{"formula": "NaLiS", "sg": "P4/nmm", "xc": "hybrid DFT (HSE06)", "calculated bandgap energy [eV]": 4.2}
{"formula": "Ca5Sb3F", "sg": "Pnma, orthorhombic", "case": "interstitial H atom (H_i)", "xc": "r²SCAN, against HSE06's band edges", "donor energy level below the bottom of the conduction band [eV]": 0.97, "acceptor ionisation energy (EA − EV) [eV]": 0.65, "deepest defect level measured from the nearest band edge [eV]": 0.65}